DFT results

Cl6 Cs2 La1 Na1 (P4/mmm), P4/mmm atomic arrangement with 33% mixed pairs | PBEsol | volume: 34.1 Å3/atom